First-principles data

| formula | space group | system | experiment | theory | result |
|---|---|---|---|---|---|
| LaRuSi$_2$ | P2$_1$/m | - | - | r2SCAN meta-GGA | unit cell dimension a 4.543 Å; cell parameter along the b axis 4.118 Å; unit-cell parameter c 8.387 Å; volumetric mass density 6.426 g/cm3; average nearest-neighbour interatomic distance 2.565 Å; lattice angle β of the conventional cell 102.7 ° |
| cubic ZnS | - | Ni substitutional on Zn, 1 of 16 replaced | - | r2SCAN meta-GGA | unit cell dimension a 5.377 Å; average nearest-neighbor distance at the 4-coordinate dopant site 2.271 Å; per-atom volume change ΔV/V$_0$ -0.665 % |
| BaGa$_2$O$_4$ | Cc | Sn substitutional on Ga (site 1 of 2), 1 of 8 replaced | - | HSE06 hybrid DFT | unit cell dimension a 7.442 Å; cell parameter along the b axis 13.68 Å; unit-cell parameter c 5.922 Å; average nearest-neighbor distance at the 4-coordinate dopant site 2.062 Å; per-atom volume change ΔV/V$_0$ 2.036 % |
| Ca2CdI6 | C2/m | - | - | r2SCAN+D3(BJ) | unit cell dimension a 15.96 Å; cell parameter along the b axis 4.391 Å; unit-cell parameter c 10.36 Å |
| AgZnGa | I4mm | - | - | r2SCAN meta-GGA | unit cell dimension a 3.494 Å; unit-cell parameter c 8.039 Å |
| In$_3$As$_2$Sb | Cmc2$_1$ | Pb substitutional on In (site 3 of 3), Pb doping level: 8.33% | - | r2SCAN meta-GGA | unit cell dimension a 4.462 Å; cell parameter along the b axis 23.02 Å; unit-cell parameter c 7.284 Å; average nearest-neighbor distance at the 4-coordinate dopant site 2.851 Å; per-atom volume change ΔV/V$_0$ 1.739 % |
| YCuSe$_2$ | P2$_1$/c | - | - | r2SCAN meta-GGA | unit cell dimension a 6.623 Å; cell parameter along the b axis 7.290 Å; unit-cell parameter c 7.053 Å |
| ScSbSe$_3$ | - | isolated sheet | - | r2SCAN meta-GGA | unit cell dimension a 3.909 Å; cell parameter along the b axis 7.037 Å; vertical distance between the top and bottom atoms 6.615 Å |
| TaWS4 | R3m | Bi substituting for S (site 4 of 4), 1 in 16 | - | r2SCAN+D3(BJ) | unit cell dimension a 3.214 Å; unit-cell parameter c 38.49 Å; average nearest-neighbor distance at the 3-coordinate dopant site 3.008 Å; per-atom volume change ΔV/V$_0$ 3.186 % |
| hexagonal Al3 Ce1 Pd2 | P6/mmm | Si-on-Al substitution (SiAl), with 11.1% silicon | - | DFT (PBEsol) | unit cell dimension a 5.364 Å; unit-cell parameter c 4.187 Å; average nearest-neighbor distance at the 8-coordinate dopant site 2.627 Å; per-atom volume change ΔV/V$_0$ -1.037 % |
| Ca$_2$Cu$_6$P$_5$ | I4/mmm | - | a = 4.015, c = 24.657 Å | r2SCAN meta-GGA | unit cell dimension a 3.991 Å; unit-cell parameter c 24.45 Å |
| RhPt$_2$ZnO$_6$ | Cmmm | Au substitutional on Pt, 1 of 6 replaced | - | r2SCAN meta-GGA | unit cell dimension a 7.103 Å; cell parameter along the b axis 10.02 Å; unit-cell parameter c 3.141 Å; average nearest-neighbor distance at the 6-coordinate dopant site 2.076 Å; per-atom volume change ΔV/V$_0$ 0.666 % |
| HfZrIr$_4$Zn$_2$ | P4/mmm | - | - | r2SCAN meta-GGA | unit cell dimension a 4.444 Å; unit-cell parameter c 6.288 Å |
| Ge$_5$C | P$\bar{3}$m1 | As substitutional on Ge (site 4 of 5), 1 of 40 replaced | - | r2SCAN meta-GGA | unit cell dimension a 3.793 Å; unit-cell parameter c 18.58 Å; average nearest-neighbor distance at the 4-coordinate dopant site 2.446 Å; per-atom volume change ΔV/V$_0$ 0.560 % |
| Ta$_2$Si | I4/mcm | Mo substitutional on Ta, 1 of 16 replaced | - | r2SCAN meta-GGA | unit cell dimension a 6.152 Å; unit-cell parameter c 5.048 Å; average nearest-neighbor distance at the 15-coordinate dopant site 3.004 Å; per-atom volume change ΔV/V$_0$ -0.571 % |
| Co$_2$NiAg | I4/mmm | Au substitutional on Co, 1 of 18 replaced | - | DFT (PBEsol) | unit cell dimension a 3.594 Å; unit-cell parameter c 7.560 Å; average nearest-neighbor distance at the 12-coordinate dopant site 2.668 Å; per-atom volume change ΔV/V$_0$ 1.712 % |